compound & symmetry & case & theory & remark & ν$_{res}$ for phonon scattering [THz] \\
\hline
4H-carborundum & - & Ni$_{\mathrm{Si}}$, 4H polytype, hexagonal (h) Si site, charge -1, 3 unpaired electrons & HSE06 (partly with r2SCAN force constants) + T-matrix & not checked against measurements; the defect's scattering is probably a little low; a weak resonance can come from the cell's size; leaves out scattering by the defect's spin or reorientation; from a small supercell, whose images affect the defect strongly & 6.1 \\
wurtzite AlN & P63mc & In on Al's site, neutral & PBEsol (partly with r2SCAN force constants) + T-matrix & not checked against measurements & 3.7 \\
C & Fd-3m & Te on C's site, charge +2 & PBEsol (partly with r2SCAN force constants) + T-matrix & not checked against measurements; from a small supercell, whose images affect the defect strongly & 6.4 \\
diamond cubic elemental silicon & - & Sb$_{\mathrm{Si}}$, charge +1 & r2SCAN + T-matrix & not checked against measurements & 2.8 \\
cubic boron nitride & - & Mo$_{\mathrm{B}}$, charge +1, 2 unpaired electrons & PBEsol (partly with r2SCAN force constants) + T-matrix & not checked against measurements; the defect's scattering is probably a little low; a weak resonance can come from the cell's size; leaves out scattering by the defect's spin or reorientation; from a small supercell, whose images affect the defect strongly & 4.3 \\
zinc-blende InP & F-43m & interstitial Ni, neutral & r2SCAN + T-matrix & not checked against measurements & 1.3 \\
IGZO & No. 160 & vacancy on the O sublattice, ordered model, (1 Ga + 3 In)-coordinated O site, neutral & HSE06 (partly with r2SCAN force constants) + T-matrix & not checked against measurements; the real, disordered material conducts heat much less well; a lower structure may have been missed; this charge state may not be the stable one & 2.1 \\